Computed values

## ZnTa2N4 (Fd-3m, no. 227)
HSE06+SOC results
intrinsic carrier density at 600 K: 9.2e+14 cm⁻³
intrinsic carrier density at 900 K: 7.2e+16 cm⁻³

## AgNiFeF6 (P-31c, no. 163)
r²SCAN+U results
average phonon frequency of the Ag atoms: 83 cm-1
average phonon frequency of the Ni atoms: 229 cm-1
average phonon frequency of the Fe atoms: 272 cm-1
average phonon frequency of the F atoms: 293 cm-1